crystal & case & functional & remark & result \\
\hline
1L-HfS$_{2}$ on polar 1L-CuInP$_{2}$S$_{6}$ & HfS$_{2}$ on the polar layer's Cu-free face, √3×√3 on 1×1 cells twisted by 30°, polar layer strained to fit with its dipole pointing away from the interface & r2SCAN+rVV10 & not checked against measurements & valence band discontinuity (E$_{v}$ of HfS$_{2}$ minus E$_{v}$ of the polar layer) -0.063 eV; valence band edge E$_{v}$ of HfS$_{2}$ referenced to the vacuum level beneath the polar layer -6.210 eV; energy of the HfS$_{2}$ conduction band minimum minus that of the polar layer -0.182 eV; E$_{CBM}$(HfS$_{2}$) − E$_{vac}$(below the polar layer) -4.595 eV \\
monolayer WS2 on a polar monolayer of CuInP2S6 & 2×2 on 1×1 cells, the polar layer strained to fit, the polar layer's dipole away from WS2, which lies on its side without the Cu & rev-vdW-DF2 & not checked against measurements & valence band discontinuity (E$_{v}$ of WS$_{2}$ minus E$_{v}$ of the polar layer) 0.620 eV; valence band edge E$_{v}$ of WS$_{2}$ referenced to the vacuum level beneath the polar layer -5.524 eV; energy of the WS$_{2}$ conduction band minimum minus that of the polar layer 1.237 eV; E$_{CBM}$(WS$_{2}$) − E$_{vac}$(below the polar layer) -3.637 eV \\
a stack of pseudomorphic In0.5Ga0.5As on InP(001) & interface 2 & r²SCAN & the alloy is an ordered stand-in; the same calculation in HSE06 missed its lab check & valence band offset (VBM of In0.5Ga0.5As less that of InP) 0.42 eV \\
1L-PtSe$_{2}$ on polar 1L-Ga$_{2}$Se$_{3}$ (α-In$_{2}$Se$_{3}$ type) & 1×1-on-1×1 interface, polar layer strained to the common lattice, its dipole oriented away from the PtSe$_{2}$ adjoining its hexacoordinate side & HSE06 on r2SCAN+rVV10 geometries & not checked against measurements & valence band discontinuity (E$_{v}$ of PtSe$_{2}$ minus E$_{v}$ of the polar layer) 0.448 eV; valence band edge E$_{v}$ of PtSe$_{2}$ referenced to the vacuum level beneath the polar layer -4.611 eV; energy of the PtSe$_{2}$ conduction band minimum minus that of the polar layer 0.564 eV; E$_{CBM}$(PtSe$_{2}$) − E$_{vac}$(below the polar layer) -2.668 eV \\
stack of SiO2 on 4H-SiC(11-20) & at interface 2 & HSE & one small model of the interface; this method missed its lab check & valence band offset (VBM of 4H-SiC less that of amorphous SiO2) 2.11 eV; conduction band offset (CBM of amorphous SiO2 less that of 4H-SiC) 2.23 eV \\
GeO$_{2}$/Ge(110) heterojunction & at interface 1 & TASK & one small model of the interface; the same calculation in HSE06 missed its lab check & VBO (VBM of Ge minus VBM of amorphous GeO$_{2}$) 2.75 eV; conduction band offset (CBO) of amorphous GeO$_{2}$ relative to Ge, positive if the amorphous GeO$_{2}$ CBM is higher 1.75 eV \\
1L-WS$_{2}$ on polar 1L-Al$_{2}$Se$_{3}$ (α-In$_{2}$Se$_{3}$ type) & 2×2/√3×√3 interface, twist θ = 30°, polar sheet strained to commensurability, its P toward WS$_{2}$, contact on its CN = 4 side & HSE06 on r2SCAN+rVV10 geometries & not checked against measurements & valence band discontinuity (E$_{v}$ of WS$_{2}$ minus E$_{v}$ of the polar layer) -1.125 eV; valence band edge E$_{v}$ of WS$_{2}$ referenced to the vacuum level beneath the polar layer -8.021 eV; energy of the WS$_{2}$ conduction band minimum minus that of the polar layer -1.097 eV; E$_{CBM}$(WS$_{2}$) − E$_{vac}$(below the polar layer) -5.770 eV \\
1L-MoS$_{2}$ on polar 1L-CuInP$_{2}$Se$_{6}$ & 2×2/1×1 stacking, polar layer strained to match, polarization pointing toward MoS$_{2}$ on its Cu side & rev-vdW-DF2 with spin-orbit coupling & not checked against measurements & valence band discontinuity (E$_{v}$ of MoS$_{2}$ minus E$_{v}$ of the polar layer) -0.602 eV; valence band edge E$_{v}$ of MoS$_{2}$ referenced to the vacuum level beneath the polar layer -6.304 eV; energy of the MoS$_{2}$ conduction band minimum minus that of the polar layer 0.079 eV; E$_{CBM}$(MoS$_{2}$) − E$_{vac}$(below the polar layer) -4.623 eV \\
stack of HfO2/nitrided SiO2 on Si(001) & interface 3, the second interface of SiO2 with HfO2 & HSE & one small model of the interface; this method missed its lab check & height of the valence band edge of amorphous SiO$_{2}$ above that of amorphous HfO$_{2}$ -0.58 eV; electron barrier height from the amorphous SiO$_{2}$ CBM to the amorphous HfO$_{2}$ CBM -1.34 eV \\
stack of SiO2 on Si0.75Ge0.25(110) strained to Si & at interface 2 & HISS & one small model of the interface; the same calculation in HSE06 missed its lab check & valence-band offset between Si$_{0.75}$Ge$_{0.25}$ and amorphous SiO$_{2}$, positive when the Si$_{0.75}$Ge$_{0.25}$ VBM is higher 4.39 eV; E$_{CBM}$(a-SiO$_{2}$) − E$_{CBM}$(Si$_{0.75}$Ge$_{0.25}$) 3.00 eV \\
1L-WS$_{2}$ on polar 1L-Ga$_{2}$S$_{3}$ (α-In$_{2}$Se$_{3}$ type) & 2×2/√3×√3 interface, twist θ = 30°, polar sheet strained to commensurability, its P toward WS$_{2}$, contact on its CN = 4 side & optB86b-vdW & not checked against measurements & valence band discontinuity (E$_{v}$ of WS$_{2}$ minus E$_{v}$ of the polar layer) -0.210 eV; valence band edge E$_{v}$ of WS$_{2}$ referenced to the vacuum level beneath the polar layer -7.216 eV; energy of the WS$_{2}$ conduction band minimum minus that of the polar layer 0.030 eV; E$_{CBM}$(WS$_{2}$) − E$_{vac}$(below the polar layer) -5.321 eV \\
stack of Al2O3 on In-terminated InAs(001) & interface 1, the upper cation-terminated (001) face of InAs against Al2O3 & r²SCAN & one small model of the interface; the same calculation in HSE06 missed its lab check & valence-band offset between InAs and amorphous Al$_{2}$O$_{3}$, positive when the InAs VBM is higher 1.73 eV; E$_{CBM}$(a-Al$_{2}$O$_{3}$) − E$_{CBM}$(InAs) 2.66 eV \\
1L-ZrS$_{2}$ on polar 1L-Ga$_{2}$Se$_{3}$ (α-In$_{2}$Se$_{3}$ type) & 1×1 overlayer on a 1×1 polar substrate strained to fit, tetrahedral side up, substrate P↑ (toward ZrS$_{2}$) & rev-vdW-DF2 & not checked against measurements; rough, as the gap is nearly or fully closed & valence band discontinuity (E$_{v}$ of ZrS$_{2}$ minus E$_{v}$ of the polar layer) -1.141 eV; valence band edge E$_{v}$ of ZrS$_{2}$ referenced to the vacuum level beneath the polar layer -6.967 eV; energy of the ZrS$_{2}$ conduction band minimum minus that of the polar layer -0.966 eV; E$_{CBM}$(ZrS$_{2}$) − E$_{vac}$(below the polar layer) -5.884 eV \\
1L-PtSe$_{2}$ on polar 1L-CuInP$_{2}$Se$_{6}$ & √3×√3 on 1×1, 30° twist, polar layer lattice-matched by strain, its polarization P directed toward PtSe$_{2}$, contact at its Cu-side surface & optB86b-vdW & not checked against measurements & valence band discontinuity (E$_{v}$ of PtSe$_{2}$ minus E$_{v}$ of the polar layer) 0.001 eV; valence band edge E$_{v}$ of PtSe$_{2}$ referenced to the vacuum level beneath the polar layer -5.835 eV; energy of the PtSe$_{2}$ conduction band minimum minus that of the polar layer 0.190 eV; E$_{CBM}$(PtSe$_{2}$) − E$_{vac}$(below the polar layer) -4.566 eV \\
1L-MoS$_{2}$ on polar 1L-Ga$_{2}$S$_{3}$ (α-In$_{2}$Se$_{3}$ type) & cells: 2×2 on √3×√3, twist: 30°, polar layer: strained to match, dipole away from MoS$_{2}$, sixfold side at the interface & optB86b-vdW & not checked against measurements & valence band discontinuity (E$_{v}$ of MoS$_{2}$ minus E$_{v}$ of the polar layer) 0.900 eV; valence band edge E$_{v}$ of MoS$_{2}$ referenced to the vacuum level beneath the polar layer -4.713 eV \\
a-HfO$_{2}$/a-InGaZn$_{4}$O$_{7}$ stack & at interface 1 & r²SCAN & one small model of the interface; the same calculation in HSE06 missed its lab check & height of the valence band edge of amorphous InGaZn$_{4}$O$_{7}$ above that of amorphous HfO$_{2}$ -0.15 eV; electron barrier height from the amorphous InGaZn$_{4}$O$_{7}$ CBM to the amorphous HfO$_{2}$ CBM 3.28 eV \\
SiO$_{2}$/Ge(001) heterojunction & at interface 1 & HISS & one small model of the interface; the same calculation in HSE06 missed its lab check & VBO (VBM of Ge minus VBM of amorphous SiO$_{2}$) 3.91 eV; conduction band offset (CBO) of amorphous SiO$_{2}$ relative to Ge, positive if the amorphous SiO$_{2}$ CBM is higher 3.70 eV \\
vertical stack of monolayer Bi$_{2}$Se$_{3}$ (top) and polar monolayer α-In$_{2}$Se$_{3}$ (bottom) & 1×1-on-1×1 interface, polar layer strained to the common lattice, its dipole oriented away from the Bi$_{2}$Se$_{3}$ adjoining its hexacoordinate side & optB86b-vdW & not checked against measurements & valence band discontinuity (E$_{v}$ of Bi$_{2}$Se$_{3}$ minus E$_{v}$ of the polar layer) 0.441 eV; valence band edge E$_{v}$ of Bi$_{2}$Se$_{3}$ referenced to the vacuum level beneath the polar layer -5.000 eV; energy of the Bi$_{2}$Se$_{3}$ conduction band minimum minus that of the polar layer 0.397 eV; E$_{CBM}$(Bi$_{2}$Se$_{3}$) − E$_{vac}$(below the polar layer) -4.169 eV \\
a-HfO$_{2}$/a-In$_{2}$O$_{3}$ stack & at interface 1 & r²SCAN & one small model of the interface; the same calculation in HSE06 missed its lab check & height of the valence band edge of amorphous In$_{2}$O$_{3}$ above that of amorphous HfO$_{2}$ 0.30 eV; electron barrier height from the amorphous In$_{2}$O$_{3}$ CBM to the amorphous HfO$_{2}$ CBM 3.02 eV \\
a stack of amorphous La2O3 on amorphous HfO2 & interface 1 & TASK & one small model of the interface; the same calculation in HSE06 missed its lab check & height of the valence band edge of amorphous La$_{2}$O$_{3}$ above that of amorphous HfO$_{2}$ 0.67 eV; electron barrier height from the amorphous La$_{2}$O$_{3}$ CBM to the amorphous HfO$_{2}$ CBM -0.21 eV \\
1L-BN on polar 1L-In$_{2}$Te$_{3}$ (α-In$_{2}$Se$_{3}$ type) & √3×√3 on 1×1 cells, rotated by 30°, the polar layer strained to fit, the polar layer's dipole towards BN, which lies on its fourfold side & rev-vdW-DF2 & not checked against measurements & valence band discontinuity (E$_{v}$ of BN minus E$_{v}$ of the polar layer) -1.456 eV; valence band edge E$_{v}$ of BN referenced to the vacuum level beneath the polar layer -7.085 eV; energy of the BN conduction band minimum minus that of the polar layer 2.607 eV; E$_{CBM}$(BN) − E$_{vac}$(below the polar layer) -2.412 eV \\
a stack of SiO2 on Si(001) (model 4) & interface 2 & TASK & one small model of the interface; the same calculation in HSE06 missed its lab check & VBO (VBM of Si minus VBM of amorphous SiO$_{2}$) 3.76 eV; conduction band offset (CBO) of amorphous SiO$_{2}$ relative to Si, positive if the amorphous SiO$_{2}$ CBM is higher 3.73 eV \\
stack of HfO2 on GaAs(110) & interface 1, the upper (110) face of GaAs against HfO2 & TASK & one small model of the interface; the same calculation in HSE06 missed its lab check & valence-band offset between GaAs and amorphous HfO$_{2}$, positive when the GaAs VBM is higher 3.14 eV; E$_{CBM}$(a-HfO$_{2}$) − E$_{CBM}$(GaAs) 0.61 eV \\
stack of Al2O3 on cation-terminated In0.5Ga0.5As(001) & interface 2, the lower cation-terminated (001) face of In0.5Ga0.5As against Al2O3 & TASK & one small model of the interface; the alloy is an ordered stand-in; the same calculation in HSE06 missed its lab check & valence-band offset between In$_{0.5}$Ga$_{0.5}$As and amorphous Al$_{2}$O$_{3}$, positive when the In$_{0.5}$Ga$_{0.5}$As VBM is higher 1.46 eV; E$_{CBM}$(a-Al$_{2}$O$_{3}$) − E$_{CBM}$(In$_{0.5}$Ga$_{0.5}$As) 3.83 eV \\